First-principles data

- bare copper(111), reaction Ru(tmm)(CO)3 → Ru(tmm)(CO)2* + CO* (Ru(tmm)(CO)3 = tricarbonyl(trimethylenemethane)ruthenium) at a full inhibitor layer of methanethiol (bound by MeSH → CH3S* + ½ H2; 6.1 per nm²), less one molecule per cell,, 1.48 nm² surface unit cell: optB88-vdW//r2SCAN+rVV10 (remark: not checked against measurements; a spectator ligand has slipped on or left its metal; the inhibitors move aside, over an unknown barrier) reaction energy to the adsorbed products, relative to the separated reactants 0.99 eV
- OH-terminated amorphous SiO2 (4.1 OH nm⁻²), reaction O-H* + CoCp2 → O-Co(C5H5)* + CpH (CoCp2 = bis(cyclopentadienyl)cobalt) at a full inhibitor layer of acetic acid (bound by AcOH + OH* → C2H3O2* + H2O; 3.4 per nm²), less one molecule per cell,, 1.45 nm² surface unit cell: optB88-vdW//r2SCAN+rVV10 (remark: not checked against measurements; its electronic state is in doubt; one patch of a glass that a learned potential made; the slab has a lower form) E(separated products) − E(separated reactants) 0.84 eV
- otherwise H-covered Si(001)-2×1, reaction SiH2CH3* + H* → SiH2* + CH4(g) (elimination from an adsorbed fragment; the group's CH3 leaves with the other site's H) at neighbouring atoms of two dimers in one row (Si-SiH2CH3 and Si-H), 2.36 nm² cell: ωB97M-V//r2SCAN+rVV10 with a CCSD(T) cluster correction (remark: not checked against measurements; the path's product lies well above the lowest) overall reaction energy, products separated 2.79 eV, ΔEr to the adsorbed product state, prior to desorption 2.63 eV, energy of desorption of the gaseous product 0.15 eV
- CH3NHC(ads) → CH3NC(ads) + H(ads) on the Co(0001) surface: rev-vdW-DF2 (remark: not checked against measurements) ΔEr (each adsorbed species calculated separately) 0.12 eV